Within rev-vdW-DF2//r2SCAN+rVV10, the reaction Et2S → C4H9S* + H* (by C-H scission; Et2S = diethyl sulfide) on clean Mo(110) (1.12 nm² cell) (remark: r2SCAN+rVV10 missed its lab check on barriers) is found to have an activation barrier from the adsorbed state of 0.61 eV and a saddle-point energy relative to the isolated reactants of -1.51 eV.
Within RPBE//r2SCAN+rVV10, the reaction acetone → C3H6O* (in which its C bonds to the surface's N) on bare (100) face of TiN (1.16 nm² cell) (remark: r2SCAN+rVV10 missed its lab check on barriers) is found to have an activation barrier from the adsorbed state of 0.81 eV and a saddle-point energy relative to the isolated reactants of 0.82 eV.
Within HSE06-D3(BJ)//r2SCAN+rVV10, the reaction AlCl3(g) → AlCl2* + Cl* (dissociative adsorption; AlCl2 goes to the N atom and Cl to the Ga atom) at two top atoms that surface each other across a trough (bare Ga and bare N) on clean GaN (10-10) facet (1.32 nm² cell) (remark: r2SCAN+rVV10 missed its lab check on barriers) is found to have an activation energy from the adsorbed state of 0.24 eV, an energy of the transition state above the separated reactants of -3.46 eV and a barrier for the back reaction out of an intermediate of 0.17 eV.
The reaction CHO2* + H2 → HCOOH + H* at a full inhibitor layer of HCOOH (bound by HCOOH + OH* → CHO2* + H2O; 4.5 per nm²) on OH-terminated amorphous Al₂O₃ (7.2 OH nm⁻²) (1.11 nm² cell) was studied in rev-vdW-DF2//r2SCAN+rVV10 (remark: r2SCAN+rVV10 missed its lab check on layers' densities and losses; one patch of a glass that a learned potential made; the slab has a lower form), where its activation barrier from the adsorbed state equals 1.51 eV, its saddle-point energy relative to the isolated reactants equals 1.42 eV, its reaction energy with the products still adsorbed, referenced to the separated reactants equals 1.20 eV, its E(separated products) − E(separated reactants) equals 2.13 eV and its gaseous product desorption energy equals 0.94 eV.